compound & system & method & remark & result \\
\hline
amorphous Ga-Zn oxide (Ga:Zn = 1:5) & O atom (bonded to 1 Ga and 2 Zn; 2.79 Å from the defect) at interstitial H (charge -1; as a hydroxyl; nearest metals Ga at 2.4 Å, Zn at 2.4 Å, Zn at 2.8 Å, Zn at 3.0 Å and Zn at 3.1 Å) & LAK on r2SCAN geometries & such values missed their lab check; a learned potential made the glass; metals trap two of the electrons, and in HSE06 such forms are almost never as stable as charge +1; includes a lasting rearrangement of the glass & ¹⁷O quadrupole coupling C_Q (eQV_zz/h) 5.00 MHz \\
non-crystalline In–Ga–Zn oxide with [In]:[Ga]:[Zn] = 2:1:3 & O atom (bonded to 2 Ga and 1 Zn; 3.25 Å from the defect) at interstitial H (charge -1; as a hydroxyl; nearest metals Zn at 2.4 Å, Ga at 2.4 Å, Zn at 2.4 Å, Zn at 2.7 Å and Ga at 3.1 Å) & LAK on r2SCAN geometries & such values missed their lab check; a learned potential made the glass; it may ionize in a larger cell; metals trap two of the electrons, and in HSE06 such forms are almost never as stable as charge +1 & ¹⁷O quadrupole coupling C_Q (eQV_zz/h) 4.24 MHz \\
non-crystalline In–Ga–Zn oxide with [In]:[Ga]:[Zn] = 1:4:1 & O atom (bonded to 1 In, 1 Ga and 1 Zn; 3.28 Å from the defect) at an O vacancy holding one H (charge -1; as H on metal; the missing O was bonded to 1 In, 1 Ga and 1 Zn; nearest metals Ga at 1.5 Å, In at 1.8 Å, Zn at 2.3 Å, In at 3.4 Å and Ga at 3.6 Å) & r2SCAN & such values missed their lab check; a learned potential made the glass; metals trap two of the electrons, and in HSE06 such forms are almost never as stable as charge +1 & ¹⁷O quadrupole coupling C_Q (eQV_zz/h) 4.61 MHz; asymmetry parameter η of the electric field gradient tensor 0.54 \\
amorphous In-Ga-O with In:Ga = 1:5 & O atom (bonded to 3 Ga; 3.10 Å from the defect) at interstitial H (charge -1; as a hydroxyl; nearest metals Ga at 2.5 Å, Ga at 2.5 Å, Ga at 2.6 Å, Ga at 2.6 Å and Ga at 2.9 Å) & r2SCAN & such values missed their lab check; a learned potential made the glass; metals trap two of the electrons, and in HSE06 such forms are almost never as stable as charge +1; includes a lasting rearrangement of the glass & ¹⁷O quadrupole coupling C_Q (eQV_zz/h) 5.12 MHz; asymmetry parameter η of the electric field gradient tensor 0.42 \\
amorphous Ga-Zn-O with Ga:Zn = 2:1 & O atom (neighbours Ga at 1.79 Å (which has 4 O), Ga at 1.82 Å (4 O), Zn at 2.10 Å (5 O); 3.01 Å from the defect) at an O vacancy (charge +2; the missing O was bonded to 3 Ga; nearest metals Ga at 2.0 Å, Ga at 2.5 Å, Ga at 3.1 Å, Ga at 3.5 Å and Ga at 3.5 Å) & LAK on r2SCAN geometries & such values missed their lab check; a learned potential made the glass; the sign means little, as η is near 1 & ¹⁷O quadrupole coupling C_Q (eQV_zz/h) 4.71 MHz; asymmetry parameter η of the electric field gradient tensor 0.99 \\
non-crystalline In–Ga–Zn oxide with [In]:[Ga]:[Zn] = 2:1:2 & O atom (bonded to 2 Ga and 1 Zn; to 2 Ga and 2 Zn without the defect; 3.29 Å from the defect) at an O vacancy (charge 0; the missing O was bonded to 1 In and 3 Zn; nearest metals Zn at 1.5 Å, In at 1.9 Å, Zn at 2.3 Å, Zn at 2.5 Å and Zn at 3.7 Å) & HSE06 on r2SCAN geometries & such values missed their lab check; a learned potential made the glass & ¹⁷O quadrupole coupling C_Q (eQV_zz/h) 4.50 MHz \\
amorphous Ga-Zn-O with Ga:Zn = 1:1 & O atom (bonded to 2 Ga and 2 Zn; 3.02 Å from the defect) at an O vacancy holding two H (charge 0; as two H on metals; the missing O was bonded to 2 Ga and 1 Zn; nearest metals Ga at 1.8 Å, Ga at 1.9 Å, Zn at 2.4 Å, Zn at 2.6 Å and Ga at 3.4 Å) & HSE06 on r2SCAN geometries & such values missed their lab check; a learned potential made the glass; includes a lasting rearrangement of the glass & ¹⁷O quadrupole coupling C_Q (eQV_zz/h) -1.91 MHz \\
non-crystalline In–Ga–Zn oxide with [In]:[Ga]:[Zn] = 3:2:1 & O atom (bonded to 3 In and 1 Ga; 2.49 Å from the defect) at an O vacancy (charge 0; the missing O was bonded to 2 In, 1 Ga and 1 Zn; nearest metals In at 1.7 Å, Ga at 1.8 Å, Zn at 2.2 Å, In at 2.4 Å and In at 3.4 Å) & r2SCAN & such values missed their lab check; a learned potential made the glass & ¹⁷O quadrupole coupling C_Q (eQV_zz/h) 2.91 MHz; asymmetry parameter η of the electric field gradient tensor 0.79 \\
non-crystalline In–Ga–Zn oxide with [In]:[Ga]:[Zn] = 10:1:1 & O atom (bonded to 3 In and 1 Ga; 3.65 Å from the defect) at an O vacancy (charge +2; the missing O was bonded to 4 In; nearest metals In at 2.1 Å, In at 2.2 Å, In at 2.5 Å, In at 2.7 Å and In at 3.0 Å) & r2SCAN & such values missed their lab check; a learned potential made the glass; includes a lasting rearrangement of the glass & ¹⁷O quadrupole coupling C_Q (eQV_zz/h) 2.04 MHz; asymmetry parameter η of the electric field gradient tensor 0.50 \\
non-crystalline Ga₂O₃ & O atom (bonded to 3 Ga at 1.83 to 2.26 Å), non-defective cell, melt-quench realization 6 & HSE06 on r2SCAN geometries & such values missed their lab check; a learned potential made the glass & ¹⁷O quadrupole coupling C_Q (eQV_zz/h) 5.40 MHz \\
amorphous In-Ga oxide (In:Ga = 1:2) & O atom (bonded to 1 In and 2 Ga; 3.11 Å from the defect) at an O vacancy (charge 0; the missing O was bonded to 1 In and 2 Ga; nearest metals Ga at 1.5 Å, In at 1.5 Å, Ga at 2.5 Å, Ga at 3.3 Å and In at 3.4 Å) & LAK on r2SCAN geometries & such values missed their lab check; a learned potential made the glass & ¹⁷O quadrupole coupling C_Q (eQV_zz/h) 5.22 MHz \\
amorphous In-Zn-O with In:Zn = 1:2 & O atom (bonded to 2 In and 2 Zn; to 2 In and 3 Zn without the defect; 1.97 Å from the defect) at interstitial H (charge +1; as a hydroxyl; nearest metals Zn at 2.5 Å, Zn at 2.5 Å, Zn at 2.7 Å, Zn at 2.7 Å and In at 2.8 Å) & HSE06 on r2SCAN geometries & such values missed their lab check; a learned potential made the glass & ¹⁷O quadrupole coupling C_Q (eQV_zz/h) -2.22 MHz \\
amorphous In-Zn-O with In:Zn = 1:3 & O atom (bonded to 4 Zn; 2.65 Å from the defect) at an O vacancy with one H 3.9 Å away (charge -1; as H on metal; the missing O was bonded to 1 In and 3 Zn; the metals nearest to the vacant site are Zn at 1.5 Å, Zn at 1.7 Å, Zn at 1.8 Å, Zn at 2.6 Å and Zn at 2.9 Å) & HSE06 on r2SCAN geometries & such values missed their lab check; a learned potential made the glass; metals trap two of the electrons, and in HSE06 such forms are almost never as stable as charge +1 & ¹⁷O quadrupole coupling C_Q (eQV_zz/h) 4.15 MHz \\
non-crystalline In–Ga–Zn oxide with [In]:[Ga]:[Zn] = 1:2:1 & O atom (bonded to 1 In and 2 Ga at 1.82 to 2.20 Å), non-defective cell, melt-quench realization 7 & HSE06 on r2SCAN geometries & such values missed their lab check; a learned potential made the glass & ¹⁷O quadrupole coupling C_Q (eQV_zz/h) 5.85 MHz \\
amorphous In-Zn-O with In:Zn = 1:5 & O atom (bonded to 2 In and 2 Zn at 1.93 to 2.24 Å), non-defective cell, melt-quench realization 4 & HSE06 on r2SCAN geometries & such values missed their lab check; a learned potential made the glass; the sign means little, as η is near 1 & ¹⁷O quadrupole coupling C_Q (eQV_zz/h) -3.34 MHz \\
amorphous Ga-Zn-O with Ga:Zn = 5:1 & O atom (bonded to 3 Ga; 3.94 Å from the defect) at an O vacancy holding one H (charge -1; as H on metal; the missing O was bonded to 3 Ga; nearest metals Ga at 1.6 Å, Ga at 1.7 Å, Ga at 2.2 Å, Ga at 3.2 Å and Ga at 3.3 Å) & HSE06 on r2SCAN geometries & such values missed their lab check; a learned potential made the glass; metals trap two of the electrons & ¹⁷O quadrupole coupling C_Q (eQV_zz/h) 6.19 MHz \\
amorphous In-Zn oxide (In:Zn = 5:1) & O atom (bonded to 4 In; 3.94 Å from the defect) at interstitial H (charge +1; as a hydroxyl; nearest metals In at 2.5 Å, In at 2.6 Å, In at 2.7 Å, In at 2.8 Å and Zn at 2.9 Å) & r2SCAN & such values missed their lab check; a learned potential made the glass & ¹⁷O quadrupole coupling C_Q (eQV_zz/h) 2.42 MHz; asymmetry parameter η of the electric field gradient tensor 0.34 \\
amorphous In-Zn-O with In:Zn = 2:1 & O atom (bonded to 3 In and 1 Zn; 2.94 Å from the defect) at an O vacancy holding one H (charge +1; as H on metal; the missing O was bonded to 3 In and 1 Zn; nearest metals In at 2.1 Å, In at 2.2 Å, In at 2.5 Å, Zn at 2.7 Å and In at 3.6 Å) & HSE06 on r2SCAN geometries & such values missed their lab check; a learned potential made the glass; includes a lasting rearrangement of the glass & ¹⁷O quadrupole coupling C_Q (eQV_zz/h) 1.78 MHz \\
amorphous In-Ga-O with In:Ga = 2:1 & O atom (bonded to 4 In; 3.95 Å from the defect) at an O vacancy (charge 0; the missing O was bonded to 2 In and 1 Ga; nearest metals Ga at 1.7 Å, In at 1.9 Å, In at 2.4 Å, In at 3.0 Å and Ga at 3.1 Å) & HSE06 on r2SCAN geometries & such values missed their lab check; a learned potential made the glass & ¹⁷O quadrupole coupling C_Q (eQV_zz/h) -2.49 MHz \\
non-crystalline In–Ga–Zn oxide with [In]:[Ga]:[Zn] = 1:3:6 & O atom (bonded to 4 Zn; 3.69 Å from the defect) at an O vacancy (charge +2; the missing O was bonded to 1 Ga and 2 Zn; nearest metals Zn at 1.8 Å, Ga at 2.4 Å, Zn at 2.5 Å, Zn at 2.7 Å and Ga at 2.8 Å) & LAK on r2SCAN geometries & such values missed their lab check; a learned potential made the glass; includes a lasting rearrangement of the glass & ¹⁷O quadrupole coupling C_Q (eQV_zz/h) 2.02 MHz \\
amorphous In-Ga-Zn oxide (In:Ga:Zn = 3:1:1) & O atom (bonded to 3 In at 2.07 to 2.11 Å), defect-free, quenched sample 8 & HSE06 on r2SCAN geometries & such values missed their lab check; a learned potential made the glass & ¹⁷O quadrupole coupling C_Q (eQV_zz/h) 4.65 MHz \\
non-crystalline In₂O₃ & O atom (bonded to 4 In; 3.47 Å from the defect) at interstitial H (charge -1; as a hydroxyl; nearest metals In at 2.6 Å, In at 2.7 Å, In at 2.7 Å, In at 2.7 Å and In at 2.9 Å) & HSE06 on r2SCAN geometries & such values missed their lab check; a learned potential made the glass; it may ionize in a larger cell; metals trap two of the electrons, and in HSE06 such forms are almost never as stable as charge +1 & ¹⁷O quadrupole coupling C_Q (eQV_zz/h) -1.42 MHz \\
non-crystalline In–Ga–Zn oxide with [In]:[Ga]:[Zn] = 2:3:1 & O atom (bonded to 1 In and 2 Ga; 3.36 Å from the defect) at an O vacancy (charge 0; the missing O was bonded to 1 In and 2 Ga; nearest metals In at 1.3 Å, Ga at 1.8 Å, Ga at 2.4 Å, In at 3.3 Å and Zn at 3.5 Å) & HSE06 on r2SCAN geometries & such values missed their lab check; a learned potential made the glass & ¹⁷O quadrupole coupling C_Q (eQV_zz/h) 4.10 MHz \\
amorphous In-Ga-O with In:Ga = 3:1 & O atom (bonded to 4 In; 3.04 Å from the defect) at an O vacancy holding one H (charge +1; as H on metal; the missing O was bonded to 4 In; nearest metals In at 1.9 Å, In at 2.3 Å, In at 2.6 Å, In at 2.8 Å and In at 3.3 Å) & r2SCAN & such values missed their lab check; a learned potential made the glass & ¹⁷O quadrupole coupling C_Q (eQV_zz/h) 2.44 MHz; asymmetry parameter η of the electric field gradient tensor 0.67 \\